Simulation summary

Mg4PdIn3 (P4/mmm) by DFT-r2SCAN => bare intraband plasma frequency ħω_p 7.70 eV, minimum Drude plasma frequency over polarization directions 6.51 eV, lowest plasmon energy 11.73 eV, plasmonic figure of merit −ε′/ε″ at 633 nm 1.5, solar absorptance of an opaque sample 17 %, visible light transmission (VLT) through a 10 nm film 20 %